DFT results

r²SCAN shifted to the HSE06 gap run on ZnGaAlSe₄ (zinc gallium aluminum selenide) in I4̄ finished: ordinary refractive index at 589 nm = 2.64, refractive index n_c at 589 nm = 2.65
r²SCAN+rVV10 shifted to the HSE06 gap run on Cs₃Ce₂AcS₆ (cesium cerium actinium sulfide) in C2/m finished: refractive index at 589 nm normal to the ab plane = 1.98, n (E ∥ a, λ = 589 nm) = 2.05, refractive index along the b axis at 589 nm = 2.06
r²SCAN shifted to the HSE06 gap run on BaPbGeO₄ in P2₁2₁2₁ finished: n (E ∥ a, λ = 589 nm) = 2.00, refractive index along the b axis at 589 nm = 1.99, refractive index n_c at 589 nm = 2.01
r²SCAN shifted to the HSE06 gap+SOC run on Tl₂CeU₃O₁₂ (thallium cerium uranium oxide) in R3̄m finished: ordinary refractive index at 589 nm = 2.11, refractive index n_c at 589 nm = 2.16
r²SCAN+rVV10 shifted to the HSE06 gap run on C14H12Cl2N2O in P-1 finished: refractive index at 589 nm for light polarized at 12° to a = 1.65, real part of the refractive index at 589 nm with the electric field 41° off the b axis = 2.07, refractive index at 589 nm at 13° to the c axis = 2.18
r²SCAN+rVV10 shifted to the HSE06 gap run on C₁₀H₁₆B₂Cl₆P₂ in Cmc2₁ finished: n (E ∥ a, λ = 589 nm) = 1.76, refractive index along the b axis at 589 nm = 1.74, refractive index n_c at 589 nm = 1.70
r²SCAN+rVV10 shifted to the HSE06 gap run on Cs₄AgAuP₂ (cesium silver gold phosphide) in C2/m finished: refractive index along the b axis at 589 nm = 2.56, refractive index at 589 nm for light polarized at 16° to a = 3.24, refractive index at 589 nm at 17° to the c axis = 3.79
r²SCAN+rVV10 shifted to the HSE06 gap run on C₁₁H₇BF₉N₃ in P2₁ finished: refractive index at 589 nm for light polarized at 21° to a = 1.50, refractive index along the b axis at 589 nm = 1.63, refractive index at 589 nm at 32° to the c axis = 1.76